B2 NaF by DFT (r2SCAN) -> volumetric heat capacity at 298 K in the harmonic approximation (r2SCAN) 3.46 MJ/(m³·K)